Calculated properties

interface of SiO2 on Si0.5Ge0.5(001) (strained to match Si) with a nearby Si dangling bond whose three back bonds go to Ge, O and Si, 0.7 Å into the Si0.5Ge0.5 from interface 2, total charge +1, reaction: Si-H → bare Si + H in a nearby bond; hybrid DFT (HSE06) (remark: one path at one site in one model; this method missed its lab check); energy of the transition state relative to the neutral passivated site alone and a hole at the valence edge of Si0.5Ge0.5: 2.66 eV